Calculated properties

With PBEsol, we obtain for ilmenite NaBiO3 [R-3] (+1.8% shear strain between [11-20] and [1-100]) an electron band mass of 0.35 m_0.
Calculations on Ge1 Sn2 Te3 [P-3m1, No. 164] (+1% uniaxial strain along [0001]) with PET-MAD-S 1.6 (machine-learned potential) yield a volume of 30.6 Å3/atom.